amorphous form of InGaZnO4, O atom (neighbours In at 2.05 Å (which has 5 O), In at 2.09 Å (6 O), In at 2.16 Å (6 O); 2.6 Å from the defect) at interstitial H (charge -1; as H on metal; nearest metals In at 1.7 Å, Ga at 2.4 Å, In at 2.6 Å, In at 3.1 Å and In at 3.2 Å) by r2SCAN (remark: such values missed their lab check; a learned potential made the glass; usually not the lowest form at this charge) -> quadrupole coupling C_Q of ¹⁷O 4.36 MHz, field-gradient asymmetry η 0.27